Calculated properties

r2SCAN meta-GGA predicts that substitutional Pd on the Si site in α-quartz SiO2 [P3_221] has a Δr(Pd) from the lattice site, q = -4 of 1.28 Å.